Computed values

With ωB97M-V//ωB97X-D3(BJ), we obtain for vapor-phase ScCl3(NH3) splitting into neutral ScCl3 and NH3 fragments (remark: not checked against measurements) a ΔE_diss(0 K) of 1.56 eV.

With B2GP-PLYP-D3(BJ)//ωB97X-D3(BJ), we obtain for the vapor-phase elimination of atomic Br from TiClBr3 to give TiClBr2 (remark: not checked against measurements) a ΔE_diss(0 K) of 3.50 eV.

Calculations on the gas-phase dissociation Ru(CO) → Ru + CO with CCSD(T)//ωB97X-D3(BJ) (remark: not checked against measurements; an atom's spin-orbit lowering may be too small) yield a ΔE_diss(0 K) of 1.92 eV.

With CCSD(T)//ωB97X-D3(BJ), we obtain for vapor-phase GeH(SiH3) splitting into neutral GeH and SiH3 fragments (remark: not checked against measurements) a ΔE_diss(0 K) of 2.41 eV.

Calculations on the gas-phase dissociation CF3CH2I → CH2ICF2 + F (parent molecule: 1,1,1-trifluoro-2-iodoethane) with ωB97M-V//ωB97X-D3(BJ) (remark: not checked against measurements) yield a ΔE_diss(0 K) of 5.23 eV.

With PBE0-D3(BJ)//ωB97X-D3(BJ), we obtain for the gas-phase dissociation AlMe(NiPr2) → AlMe + NiPr2 (remark: not checked against measurements) a ΔE_diss(0 K) of 2.34 eV.

Calculations on the vapor-phase elimination of atomic F from AlF(NH2) to give Al(NH2) with PBE0-D3(BJ)//ωB97X-D3(BJ) (remark: not checked against measurements) yield a ΔE_diss(0 K) of 4.89 eV.

With B2GP-PLYP-D3(BJ)//ωB97X-D3(BJ), we obtain for vapor-phase Sn(NH2)2 splitting into neutral Sn(NH2) and NH2 fragments (remark: not checked against measurements) a ΔE_diss(0 K) of 3.21 eV.